Calculated properties

Task: estimate the DFT (LDA) result for hexagonal close-packed titanium.
Answer: electronic density of states near the Fermi level (within about 0.4 eV) 1.290 states/eV per atom

Task: estimate the DD-PBE0 result for Al3BGaP5 [R3m] ((0001) plane strained biaxially by +1%).
Answer: calculated direct band gap 1.526 eV

Q: What does DFT-PBEsol give for GeS4Sr2 [P2_1/m]?
A: The lowest zone-center optical phonon frequency (negative if imaginary) is -50.86 cm⁻¹, the direction-averaged optical dielectric constant is 5.254 and the isotropically averaged refractive index n(λ → ∞) is 2.292.

Q: What does DFT-r2SCAN give for MgZn3Te4 [P3m1]?
A: The unit-cell edge length a is 4.367 angstrom, the c is 14.46 angstrom, the ρ is 5.083 g/cc and the mean nearest-neighbour distance is 2.666 angstrom.

Task: estimate the SCAN result for ilmenite-type sodium manganese trichloride (remark: doubtful: it includes the strain energy of another functional's geometry).
Answer: ΔHf -1.8 eV per atom
Experiment gives it a formation enthalpy of -214.5 kcal/mol (298 K, solution calorimetry).

Task: estimate the vdW-DF-cx result for CoF6Pt [R-3] (P = 3 GPa).
Answer: magnetic moment per atom 0.4 Bohr magnetons per atom

Q: What does DFT (LDA) give for Mn5Si [Cmmm]?
A: The magnetic moment per atom is 0.5 Bohr magnetons per atom.

Task: estimate the rVV10 result for MoS6W2 [Cm] ((001) plane strained biaxially by +1.2%).
Answer: energy relative to the unstrained structure 2.256 meV per atom and average of the two in-plane principal stresses (tension taken as positive) 1.572 GPa